DFT results

According to N12, V4Cu3Ni (Fmm2) (remark: doubtful: it includes the strain energy of another functional's geometry) has an energy of mixing from VNi and VCu in the Pmma structure of 8.731 meV/atom.